According to rev-vdW-DF2, the decomposition of *COH to *OH and *C over γ-TiAl(110) with Al termination (remark: not checked against measurements) has a reaction energy (each species adsorbed separately) of -1.53 eV. According to ωB97M-V//ωB97X-D3(BJ), the reaction IrCl2(NH2)⁺(g) → IrCl2⁺(g) + NH2(g) (remark: not checked against measurements) has a dissociation energy at 0 K of 3.94 eV. At the rev-vdW-DF2//r2SCAN+rVV10 level, the etch step (*Si)2Si(OH)2 + H2O(g) → (*Si)Si(OH)3 + *SiH (H2O breaking the Si-Si back bond; once the site has reacted with 1 H2O) on (2×1)-reconstructed Si0.5Ge0.5(100) surface with each dimer atom terminated by one hydrogen atom (at the Si that starts bonded to O at 1.64, O at 1.65, Si at 2.36 and Si at 2.36 Å, whose 2.36 Å bond breaks, 1.22 nm² cell) (remark: not checked against measurements; one random arrangement of the alloy) shows an adsorption energy before reaction (negative if bound) of -0.49 eV and a reaction energy (from the separated reactants to the product) of -0.80 eV. According to ωB97X-D3(BJ), gaseous Ga(CF3)3 (name: tris(trifluoromethyl)gallium) has a zero-point energy of 1.122 eV. At the rev-vdW-DF2 level, an adlayer of RuCp on Ru/Si-terminated CsCl-type RuSi(110) (0.97 nm² cell) (remark: at best metastable in rev-vdW-DF2; a forced packing, past saturation) shows a work function (5.1 per nm²) of 3.66 eV and a mean Bader charge per adsorbate (5.1 per nm²) of -0.20 e. At the ωB97X-D3(BJ) level, gaseous SiH(OSiH3) (name: hydrido(siloxo)silicon) shows a Si-H distance (center to ligand) of 1.542 Å, a Si-O distance (center to ligand) of 1.646 Å and a H-Si-O angle (at the central atom) of 98 degrees. At the HSE06 on r2SCAN geometries level, an O atom (neighbours Zn at 2.02 Å (which has 4 O), In at 2.09 Å (6 O), Zn at 2.09 Å (5 O), In at 2.16 Å (5 O); 2.66 Å from the defect) at interstitial H (charge 0; as H on metal; nearest metals Zn at 1.7 Å, In at 2.1 Å, Zn at 3.0 Å, Zn at 3.3 Å and In at 3.4 Å) in a-In-Zn-O (cation ratio In:Zn = 2:1) (remark: a learned potential made the glass; the structure isn't a minimum in HSE06; this form is never the stable one in HSE06) shows a net s spin on the atom (in its PAW sphere) of 0.002 electrons and a net p spin on the atom (in its PAW sphere) of 0.070 electrons. According to r2SCAN+rVV10, polar orthorhombic (Pca21) Hf0.5Zr0.5O2 with Co on 6.25% of the cation sites and compensating vacancies on 3.12% of the O sites (stress-free, one quasi-random Hf15Zr15Co2O62 cell, lowest unconstrained path found for polarization reversal in 32 formula units) has a volume per cation site (at the transition state) of 33.29 Å³ and a calculated band gap (at the transition state) of 1.8 eV. According to r2SCAN on r2SCAN+rVV10 geometries, reacted WF6 (split into F5W (on Hf and O) and F (on Hf)) on bare monoclinic HfO2(-111) (coverage 0.76 per nm²) (remark: other products may be lower) has a shift of the vacuum level by the adsorbate (relative to the adsorbate-free surface) of 1.11 eV. According to harmonic transition-state theory on RPBE//rev-vdW-DF2, the reaction CHCHCHCHCHO* + O* → CHCCHCHCHO* + OH* on the Mo(110) surface has a log10 of the forward rate constant in s⁻¹ (200 °C, per site at unit coverages) of -3.3, a log10 of the forward rate constant in s⁻¹ (300 °C, per site at unit coverages) of -0.3, a log10 of the forward rate constant in s⁻¹ (400 °C, per site at unit coverages) of 1.8 and a log10 of the backward rate constant in s⁻¹ (300 °C, per site at unit coverages) of 2.9. According to r2SCAN+rVV10, Zr(NMe2)4 adsorbed on Ir(111), with a quarter layer of O in fcc hollows (2×2) (coverage 0.98 per nm², intact) (remark: not checked against measurements) has an adsorption energy (negative if bound) of -3.92 eV. At the HSE06 ΔSCF on r2SCAN geometries level, an In atom (with a share of the trapped electrons; neighbours O at 2.15, 2.23, 2.31, 2.31 and 2.34 Å; nearest metal In at 2.81 Å; 2.98 Å from the defect) at interstitial H (charge -1; as a hydroxyl; nearest metals Zn at 2.2 Å, Zn at 2.3 Å, Ga at 2.4 Å, In at 2.7 Å and In at 3.0 Å) in amorphous InGaZnO4 (remark: not checked against measurements; a learned potential made the glass; it may ionize in a larger cell; metals trap two of the electrons, and in HSE06 such forms are almost never as stable as charge +1; includes a lasting rearrangement of the glass; without the cell's charged background, about 0.2 eV higher per unit of positive charge) shows a core-level In 3d binding-energy shift (relative to its element's mean in the defect-free film) of -0.76 eV. According to PBEsol on HSE06 geometries, Ti on Zr's site in monoclinic ZrO2 (P21/c) (charge +2, spin 1, about C1 symmetry, nucleus: O with 1 Ti at 2.17 Å, 2 Zr at 2.19 to 2.20 Å and 3 O at 2.38 to 2.48 Å, 2.47 Å from the atom with the most spin) (remark: a lower, rearranged state exists) has an isotropic ¹⁷O hyperfine coupling a of -13.2 MHz, an axial ¹⁷O hyperfine coupling b (A∥ = a + 2b) of -39.3 MHz, a quadrupole coupling eQVzz/h of ¹⁷O of -8.23 MHz and a net spin on the atom (in its Voronoi cell) of 0.537 electrons. According to ωB97M-V//ωB97X-D3(BJ), the formation of the ReOF2⁺/O⁻ ion pair in electron collisions with free ReO2F2 molecules (remark: not checked against measurements; a ground state's spin is unsure) has a thermochemical threshold energy at 0 K of 13.68 eV. According to rev-vdW-DF2, the band of the Si-H stretch of SiH bonded to four Si (one mode per cell) at the reacting site after the step BH3(g) → BH2* + H* (at an adatom and the nearest rest atom (bare Si and bare Si)) on clean Si(111)-2×2 with adatoms (1.5 nm² cell) (remark: the product may have lower forms) has a mean length of the stretching bonds of 1.510 Å. According to PBEsol, an O vacancy in a stack of amorphous Al2O3 between TiN(001) electrodes with 5.2 more O per nm² (1.9 Å from the electrode's outer plane at interface 1, at a site bonded to 2 Al + 1 Ti, 8.6×10¹³ per cm²) (remark: one site in one model; includes a wider rearrangement of the stack; not checked against measurements) has a formation energy at the electrode's Fermi level (against O2 molecules) of 5.33 eV, a scavenging energy to move this site's O into the electrode (negative if favourable) (between the electrode's inner atoms) of 6.88 eV, a scavenging energy to move this site's O into the electrode (negative if favourable) (in a vacancy of N that the electrode already has) of 0.83 eV and an energy to move this site's O to the nearer interface (negative if favourable) of 3.72 eV. According to r2SCAN, a pristine Si–O bond near the a-SiO2/a-InGaZnO4 interface (structural model 2) (0.8 Å into the amorphous SiO2 from interface 2, total charge 0, reaction: Si-O + H2 → Si-H + H-O) (remark: one path at one site in one model; not checked against measurements) has an energy of the initial state relative to the neutral site alone and H2 in the gas of 0.19 eV and an energy of the final state relative to the neutral site alone and H2 in the gas of 1.64 eV. According to r2SCAN+rVV10, the initially bare rutile TiO2(110) surface at HF coverage of 7.8 nm⁻² (1.15 nm² cell) (remark: a rebuilt layer, which a real surface needn't reach; from a provisional projection; sensitive to the slab's thickness) has a mean F-Ti ICOHP (added F bonded to 1 Ti) of -4.41 eV and a mean F-Ti bond order ICOBI (added F bonded to 1 Ti) of 0.58. At the HISS level, a vacancy of N in β-Si3N4 (P63/m) (on the N site with 3 Si neighbours at a mean 1.74 Å, net spin 0 μB at charge -1 and 1 μB at charge -2, in a metastable form at charge -2) (remark: such barriers missed their lab check, and real ones can be far lower) shows a Marcus capture barrier (electron capture at charge -1) of 0.00 eV. At the r2SCAN-D4/SMD//B3LYP-D4 level, Ge–Si bond cleavage in Ge(OH)3-SiH3 (a cluster model of SiGe) by OH⁻ in aqueous solution (3 further explicit waters, etchant at 1 mol/L, associative path) (remark: this method missed its lab check; ωB97M-V's barriers for Ge and SiGe are far above those from measured etch rates) shows a Gibbs energy barrier at 25 °C (largest rise from the reactants or any minimum reached first) of 78.2 kJ/mol and a log10 of the Eyring rate per bond in s⁻¹ (25 °C, 1 mol/L of etchant) of -0.9. At the r2SCAN+rVV10 level, the short-circuited Pd/KNbO3/Pd heterostructure (tetragonal P4mm film, all layers (001)-oriented) (17 cation planes thick, ending in NbO2, fcc Pd strained to fit the film, abrupt single-domain model, planes counted from the interface that the polarization points away from) (remark: not checked against measurements) shows an out-of-plane polar cation-anion offset in cation plane 7 of 0.13 Å, an out-of-plane polar cation-anion offset in cation plane 8 of 0.08 Å, an out-of-plane polar cation-anion offset in cation plane 9 of 0.13 Å, an out-of-plane polar cation-anion offset in cation plane 10 of 0.08 Å, an out-of-plane polar cation-anion offset in cation plane 11 of 0.13 Å and an out-of-plane polar cation-anion offset in cation plane 12 of 0.07 Å. At the RPBE ΔSCF on r2SCAN+rVV10 geometries level, a surface Ru atom (bonded to 6 Al and 4 Ru, and to Cl and Ga of the adsorbate; 0.2 Å above the adsorbate-free surface's top heavy atom) beside reacted GaCl3 (split into ClGa (on Ru) and 2 × Cl (on Al and Ru)) on bare RuAl(110) (coverage 1.00 per nm²) (remark: its lab check passed, but had no case like this; other products may be lower) shows a core-level Ru 3d5/2 binding-energy shift (relative to the substrate's own line) of 0.11 eV. According to RPBE//rev-vdW-DF2, an adlayer of Me-amd on Ni(111) (1.32 nm² cell, Me-amd: N,N'-dimethylacetamidinate) (remark: not checked against measurements; a forced packing, past saturation) has a mean formation energy per adsorbate (4.5 per nm², against CH4(g), NH3(g) and H2(g)) of 7.41 eV. According to harmonic transition-state theory on rev-vdW-DF2, the reaction H2* → 2 H* on Ru(0001) precovered with 1.3 (EtCp) per nm² (1.59 nm² cell) (remark: this method missed its lab check on clean surfaces' barriers; an adsorbed state may be short-lived) has a log10 of the forward rate constant in s⁻¹ (200 °C) of 13.0, a log10 of the forward rate constant in s⁻¹ (300 °C) of 13.1 and a log10 of the forward rate constant in s⁻¹ (400 °C) of 13.1.